Computed values

HfZr2TiO8 (space group Pm, no. 6), uniaxial strain ε = +0.5% along [001] | GGA-PBEsol | a-axis lattice constant: 6.326 Å | b lattice parameter: 3.940 Å | c-axis length: 9.510 Å | theoretical density: 3.761 g/cc | mean nearest-neighbor separation: 1.933 Å | smallest first-neighbour distance of oxygen: 1.800 Å